Simulation summary

compound	space group	method	remark	result
BeBr₂ClCs	Cmc2₁	DFT (r2SCAN)	-	highest Γ-point phonon frequency of the simulation cell 551.4 cm⁻¹; energy of mixing ΔE_mix (reference states: CsBeCl₃ and CsBeBr₃, both in space group Cmc21) 0.674 meV per atom
Cu₂HgIn₂S₂Se₃	Cm	BEEF-vdW	-	highest Γ-point phonon frequency of the simulation cell 292.4 cm⁻¹
CaMgN₂Rh₂	P4/mmm	SevenNet-l3i5 (machine-learned potential)	-	highest Γ-point phonon frequency of the simulation cell 572.5 cm⁻¹
MgInIBrCl	Pmmm	DFT (PBEsol)	-	highest Γ-point phonon frequency of the simulation cell 346.2 cm⁻¹
AsBa₄BrCl₄	Cm	hybrid DFT (HSE06)	-	highest Γ-point phonon frequency of the simulation cell 179.7 cm⁻¹; energy of mixing ΔE_mix (reference states: Ba₄AsBr₅ and Ba₄AsCl₅, both in space group Immm) 2.992 meV per atom
chalcopyrite As₂BeSi	-	DFT (PBEsol)	-	highest Γ-point phonon frequency of the simulation cell 558.2 cm⁻¹
ordered Si₀.₇₅Ge₀.₂₅S₂	I4̄2m	DFT-LDA	-	highest Γ-point phonon frequency of the simulation cell 642.1 cm⁻¹; energy of mixing ΔE_mix (reference states: GeS₂ and SiS₂, both in space group P42/nmc) -0.353 meV per atom
NaLaS2	R-3m	DFT (r2SCAN)	-	highest Γ-point phonon frequency of the simulation cell 262.0 cm⁻¹
SrYPt2Zn	F222	PET-MAD-S 1.6 (machine-learned potential)	-	highest Γ-point phonon frequency of the simulation cell 210.7 cm⁻¹
FeNb₃V₂	P2/m	PET-OMat-S (machine-learned potential)	-	highest Γ-point phonon frequency of the simulation cell 256.7 cm⁻¹
Au₂BiCsK₃Sb	Pm	r2SCAN+D4	-	highest Γ-point phonon frequency of the simulation cell 170.9 cm⁻¹
As₂H₂O₆Zr	P3̄m1	MACE-MPA-0+D3(BJ) (machine-learned potential)	doubtful: it relaxed to a cell whose proportions differ from the given one's by over 8%	highest Γ-point phonon frequency of the simulation cell 2200 cm⁻¹
Mg2CdS3	Cc	hybrid DFT (HSE06)	-	highest Γ-point phonon frequency of the simulation cell 345.7 cm⁻¹; energy of mixing ΔE_mix (reference states: CdS and MgS, both in space group F4̄3m) -0.792 meV per atom
BiInO₂	C2/m	MACE-MPA-0 (machine-learned potential)	-	highest Γ-point phonon frequency of the simulation cell 505.4 cm⁻¹
SrTeSO6	R3	HSE06+D3	-	highest Γ-point phonon frequency of the simulation cell 1239 cm⁻¹